orthorhombic BPN2 (space group Pmn2_1); HSE06; theoretical least direct gap 3.30 eV
monoclinic GaInMn3As4 (space group P2_1/m); r2SCAN+rVV10 (remark: the magnetic order is undecided); largest atomic moment 3.67 μB; magnetisation 0.72 T; size of the spin polarisation at Fermi level 8 %; lead of parallel spins over the best other order 0.0 meV per magnetic atom
tetragonal MnCsO2 (space group I4_1/amd); r2SCAN+U; formation energy -1.77 eV per atom
tetragonal MnLi2O2 (space group I-42d); HSE06; magnetic moment 0.00 μB per atom